First-principles data

lithium niobate in P4/mbm by DFT-PBEsol -> energy difference ΔE with respect to the Pm3̄m phase -63.85 meV per atom
TlKAs2F12 in P-1 by PET-MAD-S 1.6 (machine-learned potential) -> volume per atom 14.5 Å³/atom